First-principles data

compound  space group  case  functional  ionization energy [eV]
MgCaO$_2$  R$\bar{3}$m, rhombohedral  (10$\bar{1}$0) surface, 5.5 Å thick  PBE  4.08